Compound; Symmetry; Case; Functional; Remark; Surface energy [J m-2]; experimental value
(10-10) wurtzite gallium phosphide surface; P6₃mc; 13.3 Å thick film; PBEsol; -; 0.8; GaP (F-43m): surface energy 2 J/m² (single crystal, (111) face, indentation bend fracture)
CoCu; C2/m; (100) surface, 4.0 Å film; vdW-DF-cx; doubtful: it includes the strain energy of another functional's geometry; 2.5; -
(110) chalcopyrite copper gallium diselenide surface; I-42d; 4.0 Å thick film; PBE; -; 0.3; -
barium copper arsenide BaCu₂As₂; I4/mmm; (101) slab, 11.8 Å thick film; PBEsol; -; 0.7; -
manganese vanadium oxide MnVO₄; Cmmm; (100) slab, 12.6 Å thick film; RPBE; -; 0.5; -
hafnium titanium nitride HfTi₅N₆; C2/m; (100) slab, 9.0 Å thick film; PBE; doubtful: it includes the strain energy of another functional's geometry; 2.8; -
rock-salt SnP; Fm-3m; (001) surface, 16.8 Å film; revPBE; doubtful: it includes the strain energy of another functional's geometry; 0.4; -
manganese indium boride Mn₂InB₂; Cmmm; (100) slab, 7.2 Å thick film; PBEsol; doubtful; 2.9; -